r2SCAN+D3(BJ) run on In3Ga3As2Sb4 (space group P3m1), neutral In vacancy (site 1 of 3), 36-atom cell, from the pure elements (remark: doubtful: it includes the strain energy of another functional's geometry) finished: formation enthalpy = 2.10 eV
DFT (PBEsol) run on AlGaInSb₃ (space group Cm), neutral Ga on the In site, 36-atom cell, from the pure elements finished: formation enthalpy = -0.05 eV
PET-MAD-S 1.6 (machine-learned potential) run on Si₆C₅Ge (space group C222), neutral vacancy on the C sublattice (site 2 of 3), 72-atom cell, from the pure elements finished: formation enthalpy = 2.97 eV
r2SCAN meta-GGA run on Hf3S2SeTe3, neutral Se-on-Te antisite in a sheet, 36-atom cell, from the pure elements finished: formation enthalpy = -0.89 eV
HSE06 hybrid DFT run on Zn₆S₅Te (space group C2), neutral vacancy on the S sublattice (site 3 of 3), 36-atom cell, from the pure elements (remark: doubtful: it includes the strain energy of another functional's geometry) finished: formation enthalpy = 3.46 eV
r2SCAN+rVV10 run on Ag₄LaBa₃ (space group P4/mmm), neutral Ba on the La site, 32-atom cell, from the pure elements finished: formation enthalpy = 0.16 eV
HSE06 hybrid DFT run on ZrHf₆N₇ (space group C2/m), neutral Zr on the Hf site (site 3 of 3), 42-atom cell, from the pure elements (remark: doubtful: it includes the strain energy of another functional's geometry) finished: formation enthalpy = -0.25 eV
MACE-MPA-0 (machine-learned potential) run on CaB2S4 (space group Cc), neutral Ca vacancy, 42-atom cell, from the pure elements finished: formation enthalpy = 4.59 eV
SevenNet-l3i5 (machine-learned potential) run on SnGe₃Te₄ (space group Pm), neutral Te on the Ge site (site 2 of 3), 32-atom cell, from the pure elements (remark: doubtful: it includes the strain energy of another functional's geometry) finished: formation enthalpy = 0.65 eV
r2SCAN+SOC run on HfTi7C2N2 (space group Pmm2), neutral Ti vacancy (site 2 of 5), 36-atom cell, from the pure elements (remark: doubtful: it includes the strain energy of another functional's geometry) finished: formation enthalpy = 4.05 eV
BEEF-vdW run on In4P3As (space group Pmm2), neutral In vacancy (next to 2 As and 2 P), 32-atom cell, from the pure elements (remark: doubtful: it includes the strain energy of another functional's geometry) finished: formation enthalpy = 3.30 eV
HSE06 hybrid DFT run on In2Ga2Al3P7 (space group P1), neutral In-on-Ga antisite (site 2 of 2), 28-atom cell, from the pure elements finished: formation enthalpy = 0.39 eV